Computed values

Ba2SrMg2Sb4 (C2/m) was studied in GAM, where its formation energy equals -0.5 eV/atom.
Within r2SCAN+rVV10, MgScAgNi (F-43m) is found to have a formation energy of -0.2 eV/atom.